Simulation summary

crystal	symmetry	theory	remark	result
Cs$_{3}$O$_{4}$F	I4/mmm	DFT (PBEsol)	-	DOS within ~0.2 eV of E$_{F}$ 1.470 states/eV per atom; modulus of rigidity (Hill average) 8.58 GPa; Young's modulus (Voigt–Reuss–Hill average) 22.61 GPa; elastic tensor component C$_{11}$ 34.43 GPa; elastic tensor component C$_{12}$ 24.10 GPa; elastic tensor component C$_{13}$ 7.08 GPa
Fe6Co3Si2Ge	C2/m	DFT (PBEsol)	doubtful: it relaxed to a cell whose proportions differ from the given one's by over 8%	average volume per atom 10.9 Å³ per atom